{"formula": "gaseous Si(tBu)(NMe2)3", "xc": "PBE0-D3(BJ)", "dipole moment [D]": 0.39, "HOMO energy [eV]": -6.00, "theoretical HOMO-LUMO gap [eV]": 5.74, "zero-point energy [kJ/mol]": 974.6, "standard entropy at 298 K [J/(mol K)]": 594, "harmonic wavenumber of the strongest infrared band [cm-1]": 1019}
{"formula": "organosilicate glass (SiCOH) with CH3/Si = 1/3 (Si30C10O55H30 model)", "case": "one H2 molecule", "xc": "PBE0-D3(BJ) on r2SCAN+rVV10 geometries", "remark": "not checked against measurements; the glass is a bond-switching model", "solution energy at the lowest site (from the free gas, negative if bound, median over 5 cells) [eV]": -0.13}
{"formula": "amorphous SiO2 with 4.1×10¹⁴ OH/cm²", "case": "tetrakis(dimethylamido)molybdenum adsorbed on a full inhibitor layer of acetic acid (bound by AcOH + OH* → C2H3O2* + H2O; 3.4 per nm²), 1.45 nm² periodic slab model", "xc": "r2SCAN+rVV10", "remark": "one patch of a glass that a learned potential made; the slab has a lower form", "shortest distance from the molecule's Mo to an inhibitor's O [Å]": 2.21, "height of the precursor's Mo above the undisturbed layer's top heavy atom [Å]": 0.4, "net Bader charge of the adsorbed molecule [e]": 0.18}
{"formula": "InGaZnO4 (amorphous)", "case": "Ga atom (neighbours O at 1.90, 1.91 and 2.01 Å; nearest metal Ga at 2.71 Å; 3.34 Å from the defect) with the most spin in its sphere at an O vacancy (charge +1; the missing O was bonded to 2 Ga and 1 Zn; nearest metals Ga at 1.1 Å, Zn at 2.1 Å, Ga at 2.8 Å, Ga at 3.0 Å and Ga at 3.2 Å)", "xc": "r²SCAN", "remark": "a learned potential made the glass; this form is never the stable one in HSE06", "net s spin on the atom (in its PAW sphere) [electrons]": 0.227, "net p spin on the atom (in its PAW sphere) [electrons]": 0.132, "net d spin on the atom (in its PAW sphere) [electrons]": -0.006}
{"formula": "the gas-phase reaction Ru(PhEt)(C4H6) → Ru(C4H6) + PhEt", "case": "C4H6: butadiene, PhEt: ethylbenzene", "xc": "ωB97M(2)//PBE0-D3(BJ)", "remark": "not checked against measurements; far from the other functionals", "bond dissociation enthalpy at 298 K [kJ/mol]": 359.4}
{"formula": "gas-phase ion-pair formation e⁻ + SiEt(OMe)3 → Si(OMe)3⁺ + C2H5⁻ + e⁻", "xc": "PBE0-D3(BJ)//ωB97X-D3(BJ)", "remark": "not checked against measurements", "thermochemical threshold energy at 0 K [eV]": 10.34}
{"formula": "a-In–Ga–Zn–O with cation ratio In:Ga:Zn = 1:3:6", "case": "O atom (bonded to 1 In and 3 Zn at 1.95 to 2.07 Å), non-defective cell, melt-quench realization 1", "xc": "HSE06 on r2SCAN geometries", "remark": "such values missed their lab check; a learned potential made the glass", "quadrupole coupling C_Q of ¹⁷O [MHz]": -3.78}
{"formula": "AlSb (aluminum antimonide)", "sg": "F-43m, No. 216", "case": "In on Al's site at the intrinsic stacking fault on (111), net charge 0, measured from its energy on the bulk site", "xc": "PBEsol on rescaled r2SCAN geometries (VASP)", "remark": "not checked against measurements", "site energy (0.5 Å from the fault's middle towards the cation face, in hexagonal stacking) [eV]": -0.011, "site energy (3.1 Å from the fault's middle towards the anion face, in hexagonal stacking) [eV]": -0.011}
{"formula": "polar orthorhombic (Pca21) Hf0.5Zr0.5O2 with Si on 6.25% of the cation sites", "case": "-2% biaxially strained (111) film, disorder represented by a single Hf15Zr15Si2O64 SQS, concerted polarization flip, polar and spacer layers exchanging roles", "xc": "HSE06 on r2SCAN+rVV10 geometries", "remark": "not checked against measurements; the path passes a structure below both polar states", "switching barrier [meV per formula unit]": 9.3}
{"formula": "HfO2", "sg": "Pca21", "case": "S on O's site next to a vacancy of O, in the lowest form on its migration path", "xc": "r²SCAN", "remark": "a rival form or path lies close; not checked against measurements", "relaxation volume (charge +2, Fermi level at the valence band top) [Å³]": 12.8, "relaxation volume (charge +2, Fermi level at the conduction band bottom) [Å³]": 16.3}
{"formula": "Pb2Pd", "sg": "I4/mcm, No. 140", "case": "after r2SCAN structural relaxation", "xc": "LAK + Boltzmann transport with a constant mean free path", "remark": "not checked against measurements", "transverse orbital magnetoresistance Δρ/ρ (averaged over three axes, with field times mean free path at 100 T nm) [%]": 2.9, "transverse orbital magnetoresistance Δρ/ρ (averaged over three axes, with field times mean free path at 1000 T nm) [%]": 62, "longitudinal orbital magnetoresistance Δρ/ρ (averaged over three axes, with field times mean free path at 100 T nm) [%]": 1.8, "longitudinal orbital magnetoresistance Δρ/ρ (averaged over three axes, with field times mean free path at 1000 T nm) [%]": 27}
{"formula": "dangling bond of Ge3≡Ge• type near the Ge(001)/HfO2 interface", "case": "top interface HfO2/Ge(001), no. 1, 0.4 Å on the Ge side", "xc": "HISS", "remark": "one site in one model; one charge is only metastable; a nearby site is lower; a lower state of another sort isn't counted; the same calculation in HSE06 failed its lab check on Si and SiC", "transition level above valence band of Ge (+1/0) [eV]": -0.10}
{"formula": "β-gallium oxide", "case": "Tc-for-Ga substitution, Ga site with 6 O ligands, mean bond length 2.00 Å, net spin moment 3 μB when the charge is +1 and 2 μB when it is 0", "xc": "DD-r2SCAN", "remark": "the host also self-traps holes; such values missed their lab check", "vertical emission energy if radiative (hole capture at charge 0) [eV]": 3.38, "vertical photoionization energy (hole release from charge +1) [eV]": 5.18}
{"formula": "the gas-phase reaction AlH2(OMe) → AlH2 + OMe", "xc": "a collision-limit estimate on ωB97M-V//PBE0-D3(BJ)", "remark": "not checked against measurements", "log10 of an upper bound on the high-pressure rate constant in s⁻¹ (200 °C)": -35.4, "log10 of an upper bound on the high-pressure rate constant in s⁻¹ (300 °C)": -26.2, "log10 of an upper bound on the high-pressure rate constant in s⁻¹ (400 °C)": -19.6}
{"formula": "gaseous BiPh", "case": "name: phenylbismuth", "xc": "ωB97M-V//ωB97X-D3(BJ)", "ground-state spin multiplicity": 3}
{"formula": "Ti(CH3CH(CH3)O) adsorbed on Si-terminated C49-TiSi2(021) (axes a < c < b)", "xc": "r2SCAN+rVV10//rev-vdW-DF2", "remark": "the same calculation in rev-vdW-DF2 missed its lab check", "formation energy (against Ti(s), CH4(g), H2O(g) and H2(g)) [eV]": -0.43}
{"formula": "OH-covered Cu2O(100) (5.6 bridging OH per nm²), a model for native Cu oxide", "case": "reaction O-H* + Mo(MeCp)(CO)2(NO) → O-Mo(CO)2(NO)* + MeCpH (Mo(MeCp)(CO)2(NO) = dicarbonyl(methylcyclopentadienyl)(nitrosyl)molybdenum), 1.43 nm² periodic slab model", "xc": "r2SCAN+rVV10", "Bader charge of the reacting O atom at the transition state [e]": -1.17, "Bader charge of the reacting H atom at the transition state [e]": 0.39, "Bader charge of the reacting Mo atom at the transition state [e]": 1.64}
{"formula": "near-interface regular oxygen atom, a-Al2O3 on a-InGaZnO4", "case": "2.0 Å into the amorphous Al2O3 from interface 1, total charge +1, reaction: O-H → H on another O, sought towards the channel's middle", "xc": "r²SCAN", "remark": "one path at one site in one model; only H's modes are counted; not checked against measurements", "zero-point correction to the forward barrier (with hydrogen) [eV]": -0.125, "zero-point correction to the forward barrier (with deuterium) [eV]": -0.088, "zero-point correction to the reverse barrier (with hydrogen) [eV]": -0.148, "zero-point correction to the reverse barrier (with deuterium) [eV]": -0.105, "zero-point correction to the reaction energy (with hydrogen) [eV]": 0.023, "zero-point correction to the reaction energy (with deuterium) [eV]": 0.017}
{"formula": "an isolated pair of neutral Cr and Lu atoms", "case": "lowest electronic state found, relative to the separate atoms", "xc": "scalar-relativistic ωB97M-V", "remark": "not checked against measurements", "interaction energy (0.7 Å apart) [eV]": 631.0, "interaction energy (0.8 Å apart) [eV]": 356.3, "interaction energy (0.9 Å apart) [eV]": 205.3, "interaction energy (1 Å apart) [eV]": 122.0, "interaction energy (1.1 Å apart) [eV]": 74.50, "interaction energy (1.2 Å apart) [eV]": 46.05}
{"formula": "bond scission of adsorbed CH3CH2CH2CH that gives CH3CH2CH2C* and H* on ruthenium (10-11)", "xc": "rev-vdW-DF2", "remark": "not checked against measurements", "reaction energy (each species adsorbed separately) [eV]": -0.96}
{"formula": "Al(N(CH3)2)2* + Ti(CH3)Cl3* → Al(N(CH3)2)2Cl* + Ti(CH3)Cl2* on the Al-terminated γ-TiAl(110) surface", "xc": "harmonic transition-state theory on rev-vdW-DF2", "remark": "this method missed its lab check on barriers; close to its periodic image, so may depend on the cell's size", "log10 of the backward rate constant in s⁻¹ (300 °C, per site at unit coverages)": 9.8}
{"formula": "amorphous In-Ga oxide (In:Ga = 1:1)", "case": "O atom (bonded to 1 In and 2 Ga; 3.26 Å from the defect) at interstitial H (charge +1; as a hydroxyl; nearest metals Ga at 2.4 Å, In at 2.6 Å, Ga at 2.9 Å, In at 3.0 Å and In at 3.2 Å)", "xc": "r²SCAN", "remark": "not checked against measurements; a learned potential made the glass; without the cell's charged background, about 0.2 eV higher per unit of positive charge; with the core hole its sign may differ", "initial-state O 1s binding-energy shift (relative to its element's mean in the defect-free film) [eV]": -0.17, "initial-state O 1s binding-energy shift (relative to the same atom without the defect) [eV]": 0.02}
{"formula": "gas-phase dissociative ionization e⁻ + SbH2Et → SbH2⁺ + C2H5 + 2 e⁻", "xc": "CCSD(T)//ωB97X-D3(BJ)", "remark": "not checked against measurements", "thermochemical threshold energy at 0 K [eV]": 10.84}
{"formula": "reaction Me-amd* → CH3NC(CH3)NCH2* + H* on Al-terminated RuAl(100)", "case": "Me-amd: N,N'-dimethylacetamidinate", "xc": "optB88-vdW//rev-vdW-DF2", "remark": "not checked against measurements", "reaction energy (each species adsorbed separately) [eV]": 0.34}